| Compound | System | Theory | Remark | Indium-115 quadrupolar coupling C_Q [MHz] |
|---|---|---|---|---|
| low-density amorphous InGaZnO4 (4.75 g/cm³) | In atom (bonded to 6 O and 1 H; to 6 O without the defect; 2.27 Å from the defect) at interstitial H (charge -1; as H on metal; nearest metals In at 1.9 Å, Zn at 1.9 Å, In at 2.3 Å, Ga at 3.1 Å and In at 3.3 Å) | HSE06 on r2SCAN geometries | such values missed their lab check, which had only other elements; a learned potential made the glass; usually not the lowest form at this charge; includes a lasting rearrangement of the glass | -276 |